Computed values

ordered Ge0.5Si0.5O2 (No. 82) by r2SCAN => K_0 28 GPa
Mg15O19Zn4 (No. 173) by HSE06 => average volume per atom 11.8 A^3/atom
HoGa2 (P6/mmm), (11-21) surface by r2SCAN => E_vac − E_F 4.07 eV
MgCl2·2H2O (C2/m), (111) surface by r2SCAN+rVV10 => E_surf 0.37 J/m^2
MnCo2Rh6 (P-31m) by r2SCAN => maximum on-site magnetic moment 3.61 μB, μ_0M 0.18 T, magnitude of the spin polarization at the Fermi level 5 %, FM stabilisation energy against the most favourable competing order -45 meV per magnetic atom
As4C6NaNb8 (No. 10) by r2SCAN => modulus of rigidity (G) 39 GPa, Young's modulus of elasticity 103 GPa
CrO6Y2 (No. 11) by r2SCAN => formation energy ΔE_cp relative to the most competing phases -35 meV/atom
Bi2Mg15Te12 (R-3) by r2SCAN+rVV10 => ρ 4.07 g/cm³, formation energy ΔE_cp relative to the most competing phases 110 meV/atom, cohesive energy of the solid 2.95 eV/atom
KP5Si25 (No. 44) by HSE06 => calculated band-gap energy 0.62 eV
zinc fluoride (No. 62) by r2SCAN => net magnetic moment μ 0.00 Bohr magnetons per atom
CuGe3SbTe (P3m1), (0001) surface by r2SCAN+rVV10 => E_surf 0.47 J/m^2
In6AsP5 (P3m1) by r2SCAN+rVV10 => K_0 68 GPa
KLiY2Ge2S6 (P21/m) by r2SCAN+rVV10 => average volume per atom 23.2 A^3/atom
Fe6MoSb4 (No. 107) by r2SCAN => modulus of rigidity (G) 26 GPa, Young's modulus of elasticity 69 GPa
titanium trisulfide (No. 11) by r2SCAN+rVV10 => calculated lowest direct bandgap 0.50 eV; vs measured: band gap 1.3 eV
AgS3Ta (No. 63) by HSE06 => calculated lowest direct bandgap 0.81 eV
AsGe2KO12Sr2Y2 (No. 142), Ga on the Ge site by derived from HSE06, and from the study of a defect (r2SCAN, against HSE06's band edges, with one trapped carrier's self-interaction removed) => ΔE between dopant acceptor level E_A and nearest band edge 1.86 eV
Ge2Nb5S10 (No. 63) by r2SCAN+rVV10 => modulus of rigidity (G) 48 GPa, Young's modulus of elasticity 117 GPa
Gd2LuNO5Ti (No. 36) by r2SCAN+U ΔSCF, scaled to measurement => estimated E_abs (Ce³⁺, lowest 4f→5d) 2.35 eV
Eu3O9Sc4 (No. 146) by r2SCAN => average volume per atom 13.5 A^3/atom
In3O8P2(310) slab (No. 220) by r2SCAN (remark: may be polar) => E_surf 0.87 J/m^2
hafnium disulfide (No. 62) by r2SCAN+rVV10 => average volume per atom 22.3 A^3/atom
PbY7Bi8Te24 (R3m) by r2SCAN+rVV10 => heat of formation -0.84 eV/atom
Al4Zr12N9 (P-62m) by r2SCAN => heat of formation -1.42 eV/atom